Computed values

| compound | symmetry | theory | result |
|---|---|---|---|
| Cr2Ba3O8 | No. 166 | r2SCANh | computed Eg^dir 1.43 eV |
| Ni2ZrAl | Fm-3m | r2SCAN-L | net magnetization 0.00 μ_B/atom |